Relaxed structures from a DFT study of these cases:
- C on O's site with added H near the interface of amorphous HfO2 on amorphous InGaZnO4
- C on O's site near the interface of amorphous HfO2 on amorphous InGaZnO4

They can include metastable forms and reference structures, such as a clean host or a free molecule. Learned potentials proposed many of the starting structures, and made any amorphous part.

A periodic cell (CGa20HHf40In20O159Zn20, charge +7), relaxed in r2SCAN:
261
Lattice="11 0 0 0 11 0 0 0 26.3517" pbc="T T T"
In 1.866 9.368 0.048
O 7.706 0.96 0.192
O 6.024 8.554 0.175
O 5.141 0.045 0.423
Ga 1.093 4.326 0.643
In 9.379 2.301 0.666
O 3.373 7.982 0.67
Zn 5.213 2.014 0.83
O 9.934 6.28 1.064
O 0.164 8.534 1.108
O 4.146 4.995 1.37
O 7.241 5.632 1.55
Zn 6.854 7.563 1.627
O 1.512 5.707 1.669
In 4.577 9.487 1.676
In 9.572 9.757 1.815
In 2.091 1.111 2.011
O 1.106 2.948 1.996
Zn 7.197 0.724 2.069
O 2.54 10.085 2.174
O 3.927 2.017 2.306
O 6.667 2.608 2.296
Zn 5.812 4.657 2.285
Ga 0.331 6.99 2.268
O 9.428 3.74 2.391
In 3.323 6.685 2.414
Ga 8.847 5.577 2.48
O 9.159 0.768 2.568
Zn 3.147 3.822 2.629
O 8.37 8.243 2.562
O 5.236 7.761 2.781
O 5.956 10.577 3.131
O 1.667 7.739 3.298
Zn 8.241 2.833 3.541
O 10.338 6.057 3.62
Zn 5.302 2.4 3.735
In 0.239 3.991 3.708
Ga 1.438 9.528 3.706
O 10.468 9.446 3.803
O 4.942 4.216 3.936
O 1.218 0.527 3.984
O 2.155 4.262 4.243
O 7.77 5.973 4.222
C 5.495 10.783 4.322
In 9.117 7.741 4.537
In 10.106 0.466 4.583
O 3.669 6.698 4.642
In 5.727 7.433 4.811
O 5.609 0.919 4.889
O 4.88 9.852 4.934
O 10.304 2.656 5.062
O 7.361 3.18 5.152
O 2.128 9.381 5.447
O 8.163 0.397 5.543
In 3.734 4.761 5.495
O 7.37 8.55 5.469
H 4.181 1.431 5.591
Ga 7.373 4.946 5.727
O 3.434 1.953 5.94
Ga 2.811 7.721 5.907
In 1.849 0.522 6.126
O 5.776 5.718 6.155
Ga 7.559 1.891 6.434
O 10.905 10.658 6.418
O 9.897 7.479 6.455
Ga 7.647 9.943 6.581
O 4.524 8.056 6.742
Ga 10.521 3.06 6.887
Zn 0.355 8.698 6.889
Ga 4.585 9.848 6.941
O 1.698 7.192 7.213
O 8.402 4.823 7.278
O 0.106 4.698 7.422
O 3.428 4.509 7.481
O 0.817 1.864 7.583
O 9.03 2.154 7.63
O 6.212 2.381 7.621
Zn 4.248 2.706 7.558
Ga 9.809 6.036 7.562
O 6.144 10.471 7.595
O 3.154 10.701 7.652
Zn 5.478 6.669 7.825
O 8.741 9.884 8.034
Zn 1.809 5.459 8.093
In 10.25 0.323 8.343
O 7.169 6.849 8.771
O 0.648 9.441 8.78
Zn 5.917 0.872 9.027
In 7.702 3.467 8.955
Zn 1.648 2.253 9.223
Ga 2.413 9.971 9.218
O 10.184 6.71 9.314
O 3.665 2.689 9.4
O 4.501 6.258 9.425
In 7.96 8.59 9.387
Ga 4.109 4.452 9.854
O 3.677 8.815 9.872
O 7.234 1.736 10.116
O 2.267 5.388 10.097
Ga 0.01 8.288 10.101
O 2.029 0.425 10.206
O 6.075 4.298 10.205
O 10.07 0.839 10.305
O 9.005 3.937 10.528
O 4.904 0.397 10.581
Ga 3.138 7.105 10.569
In 6.304 6.466 10.717
Ga 9.611 5.66 10.767
O 6.477 8.738 10.849
O 9.439 8.963 10.788
O 1.282 2.705 11.009
O 1.477 7.901 11.119
Ga 4.894 9.651 11.074
In 8.332 0.512 11.335
In 3.412 1.662 11.341
Zn 0.58 0.527 11.532
Ga 1.658 4.372 11.642
O 8.21 6.449 11.642
Zn 6.742 3.235 11.752
O 3.654 3.958 11.772
O 10.956 5.161 11.914
O 4.511 6.761 11.958
In 9.818 3.175 12.41
O 0.329 9.907 12.599
In 8.729 8.407 12.743
O 7.903 2.085 12.803
O 4.373 9.499 12.792
Ga 4.432 5.185 12.914
Ga 1.108 8.281 13.013
O 8.021 10.429 13.024
O 10.811 1.536 13.147
O 2.802 1.034 13.205
O 6.174 4.517 13.162
O 10.472 7.43 13.444
O 1.378 3.914 13.517
O 2.042 6.623 13.451
Zn 5.57 8.266 13.546
Zn 7.776 5.735 13.73
O 7.241 7.573 13.852
O 9.411 4.533 13.973
Zn 10.378 10.71 13.994
Hf 0.252 5.636 14.136
Zn 3.287 10.31 14.13
Hf 1.519 2.091 14.368
Hf 7.47 0.895 14.624
O 4.211 5.389 14.721
O 1.916 8.813 14.715
O 5.716 2.205 15.036
Hf 3.01 7.046 15.268
O 4.727 8.128 15.312
Hf 5.691 4.174 15.384
O 9.049 10.855 15.376
O 0.751 0.299 15.472
O 8.503 2.318 15.669
O 7.356 5.161 15.674
O 6.134 10.766 15.691
O 2.945 2.577 15.76
O 0.185 2.808 15.826
O 1.658 5.558 15.841
O 10.205 5.966 15.893
O 3.383 10.671 16.021
Hf 9.183 4.231 16.182
Hf 4.533 1.212 16.449
Hf 10.093 1.171 16.545
Hf 5.858 8.993 16.741
Hf 1.302 9.677 16.655
O 7.523 7.974 16.907
O 2.398 7.788 17.11
O 10.809 8.215 17.1
O 5.396 4.301 17.33
Hf 1.773 3.338 17.364
Hf 0.588 6.361 17.42
O 10.872 4.28 17.636
O 10.469 10.562 17.785
O 5.088 7.348 17.893
O 5.841 1.451 17.976
O 8.304 4.595 17.973
Hf 6.757 6.069 18.119
Hf 9.041 8.719 18.087
O 9.331 1.973 18.247
O 3.453 2.251 18.186
O 2.249 10.183 18.291
O 1.016 1.877 18.467
O 2.106 5.095 18.535
O 5.078 9.88 18.465
O 7.942 10.353 18.52
Hf 3.539 8.43 18.899
Hf 5.181 3.186 19.065
O 8.112 7.164 19.18
Hf 9.796 3.781 19.284
O 10.597 6.074 19.321
Hf 2.502 0.816 19.532
Hf 6.288 0.233 19.637
Hf 9.643 0.413 19.562
O 1.677 7.708 19.655
O 5.905 5.213 19.754
O 9.983 8.824 19.98
O 6.805 2.501 20.088
O 4.51 1.246 20.307
Hf 1.38 5.693 20.33
O 2.935 9.867 20.538
O 0.472 0.124 20.562
O 8.669 4.818 20.588
O 4.261 7.548 20.611
O 9.682 2.17 20.703
O 4.075 3.828 20.699
O 0.428 3.973 20.711
O 8.064 0.189 20.849
Hf 9.271 6.78 20.86
Hf 0.844 9.069 20.945
O 2.209 1.929 21.271
O 5.926 9.93 21.342
Hf 4.615 5.67 21.475
Hf 7.387 3.655 21.592
Hf 0.338 2.189 21.799
O 0.174 7.035 21.757
O 7.832 7.891 21.828
O 2.526 5.901 21.994
Hf 4.144 9.222 22.055
Hf 4.027 2.273 22.163
Hf 7.825 9.873 22.32
O 6.399 5.288 22.379
O 2.07 8.66 22.607
O 9.883 9.613 22.631
O 3.95 0.136 22.795
O 6.068 2.431 22.754
O 8.931 5.806 22.88
O 8.559 3.054 23.138
O 4.105 4.232 23.137
O 4.971 7.514 23.16
Hf 1.504 6.937 23.395
Hf 7.194 6.856 23.438
O 0.511 0.841 23.479
O 0.303 3.408 23.483
O 8.349 0.251 24.022
O 3.072 2.077 24.108
O 7.062 8.878 24.051
Hf 9.715 4.473 24.194
Hf 10.275 10.519 24.349
Hf 7.162 2.075 24.392
O 5.949 0.399 24.455
O 0.007 6.148 24.646
Hf 3.967 0.353 24.781
O 2.965 6.317 24.797
O 3.585 9.38 24.827
O 0.441 8.818 24.89
Hf 1.134 2.129 24.992
Hf 4.053 4.369 25.039
O 5.622 5.847 25.2
O 8.301 6.58 25.207
Hf 4.486 7.568 25.199
O 5.508 2.961 25.552
O 8.25 3.575 25.554
Hf 7.033 10.149 25.617
Hf 9.998 7.475 25.821
O 2.359 3.631 25.898
O 10.642 0.954 25.962
O 10.758 3.612 25.974
Zn 7.186 5.102 26.051
O 9.007 9.425 26.058
O 2.248 0.542 26.157

A periodic cell (CGa20HHf40In20O159Zn20, charge +7), relaxed in r2SCAN:
261
Lattice="11 0 0 0 11 0 0 0 26.3517" pbc="T T T"
In 1.809 9.352 0.096
O 7.692 0.921 0.219
O 6.028 8.508 0.183
O 5.096 0.008 0.358
O 3.368 8.01 0.568
In 9.393 2.245 0.691
Ga 1.11 4.266 0.69
Zn 5.201 1.966 0.876
O 9.944 6.219 1.068
O 0.125 8.482 1.124
O 4.15 4.947 1.474
O 7.226 5.542 1.583
Zn 6.836 7.472 1.618
In 4.584 9.471 1.665
O 1.518 5.616 1.77
In 9.527 9.704 1.833
In 2.075 1.069 2.028
Zn 7.205 0.702 2.114
O 1.129 2.922 2.063
O 2.518 10.045 2.142
O 3.901 1.96 2.34
Ga 0.327 6.94 2.276
O 6.577 2.539 2.4
O 9.425 3.677 2.415
Zn 5.822 4.542 2.38
In 3.331 6.687 2.352
Ga 8.858 5.519 2.491
O 9.171 0.716 2.575
O 8.349 8.165 2.563
Zn 3.157 3.778 2.736
O 5.21 7.689 2.734
O 5.963 10.517 3.044
O 1.692 7.726 3.232
Zn 8.171 2.84 3.545
O 10.379 6.002 3.633
Ga 1.408 9.486 3.694
In 0.257 3.975 3.755
O 10.437 9.39 3.813
Zn 5.147 2.228 3.916
O 1.205 0.455 3.963
O 4.916 4.091 4.022
O 7.847 5.909 4.2
C 5.447 10.634 4.264
O 2.184 4.013 4.468
In 9.094 7.708 4.542
In 10.101 0.439 4.591
O 3.619 6.758 4.692
O 4.758 9.69 4.718
In 5.632 7.608 4.805
O 5.628 0.704 4.924
O 10.311 2.618 5.076
O 7.359 3.18 5.191
H 2.715 2.65 5.332
In 3.82 4.882 5.548
O 7.353 8.539 5.491
O 1.999 9.309 5.473
O 8.154 0.369 5.605
Ga 7.386 4.955 5.703
O 3.281 1.955 5.78
Ga 2.841 7.78 6.019
In 1.918 0.381 6.135
O 5.807 5.794 6.087
Ga 7.541 1.874 6.439
O 9.921 7.43 6.431
O 10.91 10.672 6.409
Ga 7.553 9.934 6.617
O 4.546 8.067 6.832
Ga 10.553 3.013 6.887
Zn 0.315 8.701 6.862
O 8.342 4.868 7.31
O 1.729 7.227 7.325
Zn 4.17 2.573 7.415
O 0.09 4.678 7.391
O 3.47 4.47 7.526
O 0.816 1.818 7.615
O 9.012 2.177 7.64
O 6.155 2.291 7.604
Ga 9.796 6.024 7.571
Zn 5.611 6.631 7.798
O 3.098 10.664 7.776
Ga 4.53 9.529 7.882
O 8.793 9.833 7.961
O 6.193 10.262 7.961
Zn 1.78 5.44 8.066
In 10.217 0.33 8.322
O 7.212 6.94 8.812
O 0.55 9.461 8.776
In 7.715 3.484 8.934
Zn 5.848 0.985 9.104
Zn 1.686 2.213 9.221
O 3.707 2.616 9.338
O 4.511 6.297 9.35
O 10.246 6.647 9.318
Ga 2.248 9.957 9.339
In 7.839 8.773 9.394
Ga 4.117 4.44 9.678
O 3.819 8.936 9.674
O 6.067 4.332 10.107
O 2.277 5.395 10.052
Ga 10.965 8.251 10.069
O 7.215 1.814 10.163
O 2.038 0.416 10.329
O 10.033 0.83 10.3
O 8.99 3.942 10.544
Ga 3.17 7.087 10.484
O 4.946 0.456 10.715
In 6.318 6.467 10.704
Ga 9.599 5.663 10.775
O 9.406 8.919 10.774
O 6.446 8.757 10.924
O 1.294 2.72 10.989
O 1.6 8.084 10.968
Ga 4.897 9.709 11.15
In 8.313 0.563 11.368
In 3.412 1.727 11.383
Zn 0.535 0.574 11.547
Ga 1.672 4.39 11.604
Zn 6.743 3.254 11.709
O 3.663 3.964 11.697
O 8.2 6.429 11.667
O 10.978 5.184 11.891
O 4.502 6.766 11.884
In 9.82 3.196 12.418
O 0.314 9.928 12.586
In 8.725 8.433 12.742
O 7.918 2.122 12.826
O 4.243 9.414 12.791
Ga 4.418 5.194 12.854
Ga 1.144 8.333 12.98
O 7.987 10.451 13.031
O 6.158 4.53 13.093
O 10.834 1.57 13.161
O 2.843 1.069 13.253
O 2.054 6.689 13.391
O 10.499 7.458 13.37
O 1.42 3.955 13.493
Zn 5.555 8.275 13.555
Zn 7.76 5.746 13.683
O 7.233 7.597 13.841
O 9.437 4.567 13.953
Zn 10.432 10.727 14.03
Hf 0.266 5.677 14.104
Zn 3.283 10.344 14.17
Hf 1.545 2.144 14.376
Hf 7.49 0.929 14.641
O 4.212 5.445 14.659
O 1.901 8.85 14.722
O 5.735 2.242 15.038
Hf 3.007 7.098 15.248
O 4.725 8.17 15.319
Hf 5.666 4.211 15.365
O 9.079 10.891 15.379
O 0.779 0.324 15.492
O 7.351 5.166 15.603
O 8.537 2.349 15.679
O 6.148 10.804 15.702
O 2.971 2.63 15.767
O 0.218 2.832 15.825
O 1.661 5.615 15.8
O 10.214 6.012 15.859
O 3.415 10.695 16.059
Hf 9.179 4.28 16.152
Hf 4.553 1.255 16.464
Hf 10.118 1.21 16.565
Hf 1.3 9.698 16.689
Hf 5.84 9.04 16.763
O 7.51 8.033 16.914
O 2.393 7.819 17.109
O 10.802 8.246 17.11
O 5.397 4.317 17.308
Hf 1.782 3.359 17.375
Hf 0.59 6.389 17.401
O 10.87 4.314 17.606
O 10.461 10.595 17.809
O 8.297 4.65 17.932
O 5.073 7.393 17.898
O 5.846 1.469 17.994
Hf 6.74 6.117 18.131
Hf 9.037 8.757 18.101
O 3.457 2.278 18.2
O 9.334 2.009 18.261
O 2.242 10.204 18.326
O 1.016 1.898 18.465
O 2.103 5.124 18.514
O 5.079 9.907 18.507
O 7.942 10.393 18.555
Hf 3.534 8.459 18.942
Hf 5.188 3.22 19.072
O 8.105 7.201 19.182
Hf 9.791 3.83 19.261
O 10.595 6.087 19.304
Hf 9.611 0.456 19.584
Hf 2.5 0.841 19.56
Hf 6.272 0.248 19.677
O 5.855 5.279 19.716
O 1.666 7.733 19.669
O 9.981 8.828 19.988
O 6.8 2.508 20.104
O 4.505 1.264 20.31
Hf 1.389 5.714 20.324
O 8.626 4.841 20.541
O 0.435 0.169 20.585
O 4.244 7.581 20.638
O 2.915 9.893 20.592
O 9.619 2.239 20.732
O 4.08 3.843 20.692
O 0.417 3.993 20.694
Hf 9.278 6.772 20.847
O 8.056 0.193 20.898
Hf 0.822 9.092 20.972
O 2.199 1.967 21.288
O 5.919 9.922 21.394
Hf 4.653 5.691 21.487
Hf 7.503 3.566 21.626
Hf 0.321 2.219 21.805
O 0.173 7.015 21.754
O 7.856 7.858 21.849
O 2.534 5.888 21.986
Hf 4.122 9.23 22.141
Hf 4.045 2.297 22.159
O 6.46 5.21 22.336
Hf 7.814 9.84 22.345
O 2.043 8.641 22.624
O 9.906 9.592 22.633
O 3.942 0.204 22.753
O 6.106 2.43 22.778
O 8.959 5.723 22.867
O 4.135 4.237 23.126
O 5.031 7.367 23.099
O 8.628 2.971 23.207
Hf 7.21 6.777 23.424
Hf 1.508 6.9 23.393
O 0.502 0.845 23.475
O 0.34 3.416 23.503
O 8.359 0.192 24.05
O 3.115 2.109 24.135
O 7.045 8.81 24.065
Hf 9.725 4.454 24.242
O 5.975 0.37 24.427
Hf 7.174 2.042 24.431
Hf 10.288 10.501 24.35
O 3.807 9.328 24.541
O 0.021 6.13 24.665
Hf 3.99 0.331 24.751
O 2.985 6.288 24.782
O 0.441 8.799 24.913
Hf 1.154 2.11 24.988
Hf 4.057 4.311 25.026
Hf 4.531 7.53 25.149
O 5.63 5.786 25.205
O 8.322 6.484 25.201
O 5.521 2.927 25.591
O 8.267 3.532 25.599
Hf 7.019 10.107 25.618
Hf 9.986 7.438 25.834
O 2.376 3.594 25.941
O 10.675 0.916 25.984
O 10.784 3.562 26.005
O 2.267 0.456 26.093
Zn 7.166 5.031 26.085
O 8.99 9.376 26.07

A periodic cell (CGa20HHf40In20O159Zn20, charge +5), relaxed in r2SCAN:
261
Lattice="11 0 0 0 11 0 0 0 26.3517" pbc="T T T"
O 7.734 1.085 0.051
O 6.03 8.535 0.18
In 1.736 9.401 0.198
O 5.118 0.02 0.359
Ga 1.075 4.359 0.647
O 3.37 8.098 0.586
In 9.451 2.337 0.737
Zn 5.329 1.937 0.831
O 10.069 6.176 0.963
O 0.004 8.553 1.16
O 4.185 5.032 1.372
O 7.188 5.565 1.546
Zn 6.754 7.483 1.616
O 1.56 5.724 1.68
In 4.571 9.541 1.687
In 9.199 9.591 1.891
Zn 7.484 0.527 2.017
In 2.053 1.139 2.037
O 1.017 2.936 1.97
O 3.893 2.034 2.247
O 2.48 10.112 2.189
O 6.658 2.46 2.272
Zn 5.828 4.522 2.292
Ga 0.328 6.989 2.262
O 9.391 3.92 2.405
Ga 8.854 5.743 2.394
In 3.345 6.723 2.375
O 8.447 7.705 2.545
Zn 3.161 3.843 2.61
O 9.238 1.272 2.745
O 5.206 7.804 2.803
O 1.685 7.782 3.241
O 5.72 10.683 3.175
Zn 8.24 2.832 3.494
O 10.354 6.099 3.649
Zn 5.306 2.29 3.678
In 0.172 4.006 3.695
Ga 1.336 9.529 3.724
O 10.352 9.429 3.844
O 4.929 4.119 3.945
O 1.208 0.5 4.021
O 2.12 4.235 4.205
O 7.656 6.021 4.394
C 5.341 10.804 4.388
In 10.075 0.51 4.564
O 3.667 6.652 4.633
In 9.11 7.672 4.629
In 5.76 7.32 4.819
O 5.51 0.92 5.006
O 4.752 9.853 5
O 10.392 2.677 5.144
O 7.403 3.184 5.156
O 7.333 8.588 5.434
In 3.687 4.693 5.482
O 2.003 9.309 5.487
O 8.133 0.399 5.562
H 4.109 1.482 5.609
Ga 7.315 4.902 5.808
Ga 2.807 7.681 5.894
O 3.359 1.976 5.997
In 1.808 0.512 6.146
O 5.683 5.612 6.235
Ga 7.553 1.898 6.43
O 10.863 10.68 6.427
O 9.868 7.477 6.556
Ga 7.615 9.949 6.578
O 4.503 8.017 6.752
Ga 10.536 3.057 6.937
Zn 0.368 8.698 6.871
Ga 4.56 9.811 6.962
O 1.697 7.163 7.218
O 8.348 4.826 7.369
O 3.374 4.482 7.492
O 0.063 4.686 7.55
O 6.202 2.362 7.638
Zn 4.246 2.713 7.581
Ga 9.769 6.024 7.638
O 0.803 1.843 7.651
O 9.014 2.158 7.658
O 6.118 10.404 7.659
O 3.119 10.666 7.662
Zn 5.426 6.64 7.846
O 8.707 9.899 8.043
Zn 1.793 5.453 8.114
In 10.221 0.326 8.35
O 7.12 6.878 8.794
O 0.62 9.431 8.794
Zn 5.907 0.851 9.035
In 7.694 3.444 8.979
Ga 2.382 9.956 9.231
Zn 1.659 2.241 9.258
O 3.668 2.679 9.436
O 10.15 6.706 9.381
In 7.894 8.632 9.389
O 4.468 6.246 9.46
Ga 4.093 4.443 9.889
O 3.649 8.804 9.899
O 7.213 1.721 10.14
O 2.244 5.38 10.14
Ga 10.967 8.296 10.12
O 2.03 0.402 10.245
O 6.061 4.299 10.225
O 10.057 0.841 10.323
O 4.897 0.388 10.603
O 8.951 3.932 10.599
Ga 3.105 7.097 10.598
In 6.283 6.469 10.734
Ga 9.583 5.651 10.82
O 9.39 8.98 10.797
O 6.45 8.737 10.892
O 1.296 2.686 11.049
O 1.441 7.907 11.138
Ga 4.862 9.645 11.097
In 8.324 0.512 11.359
In 3.412 1.65 11.373
Zn 0.566 0.538 11.55
Ga 1.647 4.361 11.675
O 8.181 6.449 11.685
Zn 6.747 3.254 11.772
O 3.648 3.957 11.806
O 10.94 5.143 11.945
O 4.49 6.768 11.982
In 9.797 3.175 12.462
O 0.292 9.912 12.614
O 7.888 2.088 12.83
In 8.712 8.422 12.759
O 4.349 9.505 12.819
Ga 4.42 5.195 12.939
Ga 1.09 8.294 13.032
O 7.995 10.439 13.05
O 2.804 1.041 13.242
O 10.81 1.543 13.175
O 6.163 4.532 13.178
O 1.378 3.924 13.55
O 2.028 6.642 13.472
O 10.454 7.433 13.451
Zn 5.565 8.292 13.576
Zn 7.76 5.753 13.751
O 7.233 7.597 13.886
O 9.403 4.548 14.001
Zn 10.382 10.72 14.031
Hf 0.246 5.649 14.165
Zn 3.284 10.318 14.173
Hf 1.522 2.101 14.404
Hf 7.46 0.906 14.653
O 4.204 5.415 14.744
O 1.9 8.835 14.732
O 5.71 2.223 15.061
Hf 2.998 7.074 15.294
O 4.712 8.156 15.334
Hf 5.68 4.191 15.412
O 9.046 10.87 15.399
O 0.751 0.314 15.495
O 8.499 2.333 15.688
O 7.349 5.172 15.677
O 6.123 10.781 15.709
O 2.944 2.601 15.785
O 0.181 2.822 15.845
O 1.65 5.582 15.859
O 10.199 5.987 15.913
O 3.378 10.692 16.059
Hf 9.178 4.25 16.206
Hf 4.533 1.236 16.489
Hf 10.09 1.191 16.571
Hf 1.296 9.697 16.702
Hf 5.844 9.012 16.779
O 7.513 8.003 16.928
O 2.387 7.815 17.13
O 10.8 8.236 17.119
O 5.387 4.31 17.346
Hf 1.775 3.359 17.399
Hf 0.586 6.384 17.452
O 10.871 4.301 17.645
O 10.477 10.587 17.803
O 5.077 7.381 17.914
O 5.848 1.47 17.994
O 8.296 4.62 17.977
Hf 9.035 8.739 18.116
O 3.458 2.275 18.209
Hf 6.75 6.098 18.153
O 9.332 1.993 18.265
O 2.241 10.211 18.329
O 1.019 1.905 18.495
O 5.078 9.912 18.493
O 7.944 10.381 18.534
O 2.101 5.121 18.551
Hf 3.534 8.467 18.961
Hf 5.186 3.211 19.105
O 8.11 7.188 19.204
Hf 9.804 3.803 19.304
O 10.593 6.094 19.329
Hf 9.641 0.431 19.592
Hf 2.517 0.839 19.587
Hf 6.287 0.254 19.678
O 5.877 5.266 19.747
O 1.665 7.738 19.672
O 9.978 8.861 19.983
O 6.818 2.508 20.101
O 4.524 1.282 20.313
Hf 1.387 5.725 20.365
O 0.474 0.159 20.579
O 8.645 4.826 20.57
O 4.25 7.585 20.636
O 2.948 9.905 20.582
O 9.672 2.197 20.723
O 4.094 3.853 20.726
O 0.421 4.003 20.719
O 8.069 0.189 20.875
Hf 9.278 6.764 20.892
Hf 0.819 9.099 20.986
O 2.222 1.979 21.292
O 5.932 9.94 21.374
Hf 4.646 5.715 21.524
Hf 7.453 3.597 21.642
Hf 0.348 2.203 21.825
O 0.184 7.036 21.761
O 7.862 7.881 21.859
O 2.54 5.914 22.011
Hf 4.064 2.317 22.204
Hf 4.143 9.252 22.159
Hf 7.824 9.86 22.347
O 6.455 5.24 22.361
O 2.06 8.678 22.602
O 9.948 9.597 22.604
O 3.971 0.231 22.752
O 6.102 2.443 22.782
O 8.953 5.77 22.856
O 5.011 7.373 23.083
O 8.633 3.003 23.17
O 4.13 4.266 23.167
Hf 1.541 6.954 23.433
O 0.549 0.85 23.462
O 0.353 3.418 23.49
Hf 7.195 6.816 23.453
O 8.384 0.21 23.969
O 6.955 8.857 24.04
O 3.142 2.111 24.16
Hf 9.738 4.478 24.214
Hf 10.299 10.491 24.347
O 5.999 0.403 24.459
Hf 7.228 2.067 24.46
O 3.851 9.347 24.475
O 0.041 6.138 24.598
Hf 4.012 0.334 24.765
O 2.997 6.347 24.813
O 0.546 8.778 24.903
Hf 1.16 2.123 24.991
Hf 4.076 4.363 25.076
O 5.664 5.859 25.165
O 8.342 6.52 25.186
Hf 4.549 7.595 25.167
O 5.562 3.009 25.585
O 8.306 3.607 25.558
Hf 7.093 10.138 25.632
Hf 10.034 7.467 25.786
O 9.048 9.317 25.756
O 10.672 0.96 25.933
O 2.368 3.646 25.931
O 10.789 3.602 25.955
O 2.279 0.459 26.101
Zn 7.176 5.06 26.053
